Simulation summary

According to ωB97M-V//r2SCAN+rVV10, the etch step (*O)2SiF2 + HF(g) + HF(g) → (*O)SiF3 + *OH + HF(g) (HF breaking the Si-O back bond, with a second HF as the proton's relay) on hydroxylated low-quartz SiO2(0001) with 9.7 geminal Si-OH per nm² (A = 1.44 nm² per surface cell) (remark: not checked against measurements) has a coadsorption energy of the two molecules before reaction (negative = bound) of -1.03 eV, a reaction energy from the separated reactants to the separated products of -0.01 eV, a lowest reaction energy found among the sites, separated reactants to separated products of -0.37 eV and a ΔE from separated reactants to adsorbed products, prior to desorption of -0.37 eV.